Simulation summary

| formula | system | theory | magnetic moment within the AsCl's atomic spheres (at 16.25 fs) [μB] | magnetic moment within the AsCl's atomic spheres (at 33.61 fs) [μB] | magnetic moment within the AsCl's atomic spheres (at 52.86 fs) [μB] | magnetic moment within the AsCl's atomic spheres (at 76.21 fs) [μB] | magnetic moment within the AsCl's atomic spheres (at 107.47 fs) [μB] | magnetic moment within the AsCl's atomic spheres (at 147.66 fs) [μB] |
|---|---|---|---|---|---|---|---|---|
| pristine GaAs(110) after an uptake of 1.5 Cl atoms nm⁻² | recoil ejection of AsCl from the surface, COM kick to AsCl along the outward normal, E_recoil = 6.19 eV, 3 As-Ga bonds to slab, group's As at depth 1.99 Å from topmost atom, A_cell = 1.35 nm², T = 0 K, one run | r2SCAN molecular dynamics | 0.00 | 0.00 | 0.00 | 0.00 | 0.22 | 0.74 |